Ta3WV4Ge4 (space group I4mm) | PBEsol | volume 14.7 Å³/atom
WTiGe2 (space group P-6m2) | r2SCAN+SOC | volume 15.8 Å³/atom
thallium(I) hexafluoroantimonate (space group R-3m), +1.5% shear strain between [1-100] and [11-20] | r²SCAN | lowest optical phonon at the zone centre (negative if imaginary) 30.52 cm⁻¹ | mean electronic relative permittivity 2.355 | long-wavelength refractive index (mean over directions) 1.534
MgAu2Ga (space group P4/mmm) | TM (remark: doubtful) | mean Fermi velocity 11.61 10⁵ m/s
SrGa4S7 (space group C2/c) | r²SCAN | volume 24.6 Å³/atom
Hf2Ge (space group I4/mcm), +4.5% shear strain between [001] and [110] | HSE06 | density of states within about 0.2 eV of the Fermi level 0.315 states/eV per atom | energy relative to the unstrained cell 13.15 meV/atom | shear stress 5.008 GPa
In5As2Sb3 (space group R3m), -0.75% biaxial strain in the (11-20) plane | r²SCAN | energy relative to the unstrained cell 0.986 meV/atom | mean in-plane stress, positive in tension -0.687 GPa
Ni2PtAl3 (space group Cmmm) | r²SCAN | density 8.574 g/cm³ | mean distance to the nearest neighbour 2.502 Å | lattice constant a 4.124 Å | lattice constant b 12.32 Å | lattice constant c 3.000 Å | mean distance from the Pt site to its 14 nearest neighbours 2.732 Å
MnAu5 (space group P-62m), +4.5% shear strain between [0001] and [1-100] | PBEsol (remark: without LO-TO splitting) | highest zone-center phonon frequency 176 cm-1
Ca2LaSc (space group P4mm) | PET-OMat-S (machine-learned potential) (remark: without LO-TO splitting) | highest zone-center phonon frequency 180 cm-1
K2AgIrCl6 (space group P-3m1), +0.5% uniaxial strain along [1-100] | HSE06 | mean transverse strain -0.162 %
Pd8SiGe3 (space group I4mm) | PET-OMat-S (machine-learned potential) | volume 15.6 Å³/atom
Ba3La (space group Cmmm) | PET-OMat-S (machine-learned potential) (remark: without LO-TO splitting) | highest zone-center phonon frequency 77 cm-1
CSi2 (space group I-4m2) | GFN1-xTB (tight binding) | volume 14.3 Å³/atom
Ag4Al (space group I4/m) | HSE06 | volume 17.1 Å³/atom
ScNb2Mg (space group P4/mmm) | r²SCAN | volume 19.5 Å³/atom
NiPd3O4 (space group Fmmm) | LDA (remark: doubtful: it includes the strain energy of another functional's geometry) | formation energy -0.76 eV/atom
ZnLaSn (space group P4/nmm), on the lattice of MgLaSn | r²SCAN | resistivity from phonons at 300 K (in the basal plane) 126.2 μΩ cm | resistivity from phonons at 300 K (along c) 329.1 μΩ cm | electron-phonon coupling constant λ 1.352 | electrons' mean free path at 300 K 1.503 nm
Ca2Cu3Si (space group R-3m), on the lattice of Ca2Ir3Si | r²SCAN | phonon-limited resistivity at 300 K 19.7 μΩ cm
SnPtO4 (space group P2/m) | PBEsol | mean electron effective mass 3.43 m_e
Bi2O2ClI (space group P4mm) | WC | volume 21.4 Å³/atom
Sr2YBiO6 (space group C2/m) | HSE06 | mean electron effective mass 0.50 m_e
γ''-NbNi3 | MS-PBEl | density of states within about 0.2 eV of the Fermi level 0.408 states/eV per atom | mean Fermi velocity 4.116 10⁵ m/s
HfNb3P4 (space group Pm-3m) | r²SCAN | volume 16.7 Å³/atom